Compound, Case, Theory, Remark, Lattice thermal conductivity at 300 K with defect scattering from the mass difference only [W/m·K]
3C-SiC, "Ca_C center, 1×10²⁰ defects per cm³ in the +3 charge state, 1 unpaired spin each, Ca displaced from the lattice site, without phonon-carrier scattering", HSE06 (partly with r²SCAN force constants) + T-matrix and Boltzmann transport, "the same calculation in r2SCAN missed its lab check on dopants that give free carriers; leaves out scattering by the defect's spin or reorientation; may not be converged in the phonon mesh; from a small supercell, whose images affect the defect strongly", 357